Simulation summary

Compound, System, Method, Lattice constant a [Å], Lattice constant b [Å], Height between the outermost atoms [Å]
Sb4SSe2Te3, sheet, GGA-PBEsol, 4.092, 7.067, 7.286